transition-state theory on HSE06-D3(BJ)//r²SCAN+rVV10 gives the etch step CH2F2(g) → CH2F (on 1 As) + F (on 1 In) (CH2F2 breaking its C-F bond) on bare (110) surface of InAs (1.57 nm² surface cell) (remark: not checked against measurements) a log10 of the rate of crossing the barrier in s⁻¹ (from the gas at 1 Torr, per free site, 25 °C) of -11.7, a log10 of the rate of crossing the barrier in s⁻¹ (from the gas at 1 Torr, per free site, 250 °C) of -5.9, a log10 of the rate of crossing the barrier in s⁻¹ (from the gas at 1 Torr, per free site, 600 °C) of -2.6, a log10 of the rate constant of crossing the barrier in s⁻¹ (from the adsorbed state, 25 °C) of -6.1, a log10 of the rate constant of crossing the barrier in s⁻¹ (from the adsorbed state, 250 °C) of 1.6 and a log10 of the rate constant of crossing the barrier in s⁻¹ (from the adsorbed state, 600 °C) of 5.8.

r²SCAN+rVV10 gives the reaction Si-O + HBr → Si-Br + H-O of one molecule with one Si-O bond in organosilicate glass (SiCOH) with one methyl group to three Si (modelled as Si30C10O55H30) (at one 1.62 Å bond picked for a low transition state, with the attacked Si bonded to 4 O, and the leaving O to 2 Si at an angle of 122° to the bond) (remark: this method missed its lab check on reaction energies; the glass is a bond-switching model; the attacked bond doesn't fully break) a reaction energy (from the free gas and the empty glass, negative if favourable) of 0.31 eV.

PBE0-D3(BJ)/SMD//B3LYP-D4 predicts that the aqueous reaction H14F2Si10 (SMILES F[Si]1(F)[SiH]2[SiH2][SiH]3[SiH2][SiH]([SiH2]2)[SiH2][SiH]1[SiH2]3) + NH2OH → H17F2NOSi10 (SMILES NO[Si](F)(F)[SiH]1[SiH2][SiH]2[SiH2][SiH2][SiH2][SiH]([SiH2]2)[SiH2]1) (undissociated molecules at 1 mol/L in pure water, no explicit solvent) (remark: checked against only a few measurements) has a Gibbs energy of reaction at 25 °C of -45.5 kJ/mol.

rev-vdW-DF2//r²SCAN+rVV10 predicts that RuCp2 adsorbed on GaN(10-10), with one NH2 on each top Ga and one H on each top N (coverage 1.01 per nm², intact) (remark: not checked against measurements) has an adsorption energy (negative if bound) of -0.48 eV.